Computed values

- ScMnPt$_{2}$ (#123), under biaxial strain of -3.6% in the (001) plane, other dimensions fixed: DFT-r2SCAN net magnetic moment μ 0.97 μB/atom